Simulation summary

Crystal, Symmetry, Theory, Remark, Result
LaPd2In3, P6/mmm, r2SCAN, -, elastic tensor component C11 136 GPa; elastic tensor component C12 57.0 GPa; elastic tensor component C13 74.7 GPa; elastic tensor component C33 166 GPa; elastic tensor component C44 47.4 GPa
BaNi6As2, P4/mmm, r2SCAN, -, elastic tensor component C11 190 GPa; elastic tensor component C12 -3.9 GPa; elastic tensor component C13 82.8 GPa; elastic tensor component C33 116 GPa; elastic tensor component C44 51.2 GPa; elastic tensor component C66 0.4 GPa
Mn2CoAl2B2, Cmmm, r2SCAN, -, elastic tensor component C44 146 GPa; elastic tensor component C55 172 GPa; elastic tensor component C66 163 GPa
Y2OS, P4/nmm, r2SCAN, -, elastic tensor component C11 168 GPa; elastic tensor component C12 73.1 GPa; elastic tensor component C13 40.4 GPa; elastic tensor component C33 142 GPa; elastic tensor component C44 23.8 GPa; elastic tensor component C66 93.2 GPa
V2Se9, C2/c, r2SCAN+rVV10, -, elastic tensor component C46 2.7 GPa
Cu4AlS4, I-42m, r2SCAN, -, elastic tensor component C11 108 GPa; elastic tensor component C12 62.5 GPa; elastic tensor component C13 66.4 GPa; elastic tensor component C33 109 GPa; elastic tensor component C44 40.1 GPa; elastic tensor component C66 42.7 GPa
C12H13BN8, P2_1, r2SCAN+rVV10, -, elastic tensor component C46 2.0 GPa
Ti2MoNi, Fm-3m, r2SCAN, -, elastic tensor component C11 316 GPa; elastic tensor component C12 111 GPa; elastic tensor component C44 72.6 GPa
BaInSn, P63/mmc, r2SCAN, -, elastic tensor component C11 71.4 GPa; elastic tensor component C12 22.4 GPa; elastic tensor component C13 25.4 GPa; elastic tensor component C33 36.3 GPa; elastic tensor component C44 29.6 GPa
Sc3AlO, Cmmm, r2SCAN, -, elastic tensor component C44 74.8 GPa; elastic tensor component C55 82.1 GPa; elastic tensor component C66 47.2 GPa
Zr3Ir2PdZnAl2, Amm2, r2SCAN, -, elastic tensor component C44 70.7 GPa; elastic tensor component C55 90.8 GPa; elastic tensor component C66 86.7 GPa
BaBiSe3, C2/m, r2SCAN+rVV10, elastically unstable, elastic tensor component C46 7.7 GPa
Ca2HfZrO6, P2_1/c, r2SCAN, -, elastic tensor component C11 275 GPa; elastic tensor component C12 121 GPa; elastic tensor component C13 90.2 GPa; elastic tensor component C22 317 GPa; elastic tensor component C23 91.2 GPa; elastic tensor component C33 305 GPa
CaPuO2I, P21/m, r2SCAN, -, elastic tensor component C11 61.7 GPa; elastic tensor component C12 25.5 GPa; elastic tensor component C13 26.3 GPa; elastic tensor component C22 97.5 GPa; elastic tensor component C23 31.6 GPa; elastic tensor component C33 80.2 GPa
Cu2MoO5, C2/m, r2SCAN, -, elastic tensor component C44 16.8 GPa; elastic tensor component C55 48.5 GPa; elastic tensor component C66 24.5 GPa; elastic tensor component C15 26.5 GPa; elastic tensor component C25 25.1 GPa; elastic tensor component C35 56.5 GPa
CuNiTe2, P-4m2, r2SCAN+rVV10, -, elastic tensor component C11 78.6 GPa; elastic tensor component C12 28.2 GPa; elastic tensor component C13 26.6 GPa; elastic tensor component C33 48.4 GPa; elastic tensor component C44 15.6 GPa; elastic tensor component C66 21.5 GPa
Ba2GaTiTe5, Cmc2_1, r2SCAN+rVV10, -, elastic tensor component C11 75.6 GPa; elastic tensor component C12 18.1 GPa; elastic tensor component C13 27.9 GPa; elastic tensor component C22 44.4 GPa; elastic tensor component C23 24.7 GPa; elastic tensor component C33 47.8 GPa
La5MgCo2, Immm, r2SCAN, elastically unstable, elastic tensor component C44 -9.4 GPa; elastic tensor component C55 25.5 GPa; elastic tensor component C66 -11.3 GPa
TaW3Mo4, Pmmm, r2SCAN, -, elastic tensor component C44 166 GPa; elastic tensor component C55 115 GPa; elastic tensor component C66 116 GPa
ThNi2Al3, P6/mmm, r2SCAN, -, elastic tensor component C11 228 GPa; elastic tensor component C12 79.4 GPa; elastic tensor component C13 81.1 GPa; elastic tensor component C33 250 GPa; elastic tensor component C44 96.7 GPa
Te2SO7, Pmn2_1, r2SCAN+rVV10, -, elastic tensor component C11 115 GPa; elastic tensor component C12 54.3 GPa; elastic tensor component C13 27.6 GPa; elastic tensor component C22 97.4 GPa; elastic tensor component C23 26.2 GPa; elastic tensor component C33 41.2 GPa
YP7, P2_1/c, r2SCAN, -, elastic tensor component C11 125 GPa; elastic tensor component C12 30.9 GPa; elastic tensor component C13 44.8 GPa; elastic tensor component C22 109 GPa; elastic tensor component C23 36.0 GPa; elastic tensor component C33 114 GPa
In15SnO24, C2, r2SCAN, -, elastic tensor component C44 63.7 GPa; elastic tensor component C55 62.2 GPa; elastic tensor component C66 62.0 GPa; elastic tensor component C15 -0.3 GPa; elastic tensor component C25 -0.3 GPa; elastic tensor component C35 -0.1 GPa
PtAu2In6, Immm, r2SCAN, -, elastic tensor component C11 124 GPa; elastic tensor component C12 68.7 GPa; elastic tensor component C13 61.8 GPa; elastic tensor component C22 116 GPa; elastic tensor component C23 69.2 GPa; elastic tensor component C33 123 GPa
TlNbO(P2O7), P21/c, r2SCAN, -, elastic tensor component C11 70.0 GPa; elastic tensor component C12 21.1 GPa; elastic tensor component C13 5.1 GPa; elastic tensor component C22 79.9 GPa; elastic tensor component C23 39.8 GPa; elastic tensor component C33 50.3 GPa
Ni2RhBi4, C2/m, r2SCAN, -, elastic tensor component C44 40.8 GPa; elastic tensor component C55 35.3 GPa; elastic tensor component C66 46.3 GPa; elastic tensor component C15 -10.0 GPa; elastic tensor component C25 0.0 GPa; elastic tensor component C35 9.9 GPa
NaCl-type InSe, -, r2SCAN, -, elastic tensor component C11 67.8 GPa; elastic tensor component C12 52.8 GPa; elastic tensor component C44 16.2 GPa
CoVS3, P21/m, r2SCAN+rVV10, -, elastic tensor component C46 -11.9 GPa
Hg2P2Se6, C2/c, r2SCAN+rVV10, -, elastic tensor component C46 -1.6 GPa
Rb3(O2)2F, Immm, r2SCAN, -, elastic tensor component C44 5.2 GPa; elastic tensor component C55 5.9 GPa; elastic tensor component C66 20.5 GPa
PdAuGa, P-62m, r2SCAN, -, elastic tensor component C11 210 GPa; elastic tensor component C12 122 GPa; elastic tensor component C13 138 GPa; elastic tensor component C33 145 GPa; elastic tensor component C44 67.8 GPa
Rb2HPO4·2H2O, P21/c, r2SCAN, -, elastic tensor component C11 37.8 GPa; elastic tensor component C12 19.2 GPa; elastic tensor component C13 26.2 GPa; elastic tensor component C22 52.7 GPa; elastic tensor component C23 28.9 GPa; elastic tensor component C33 41.0 GPa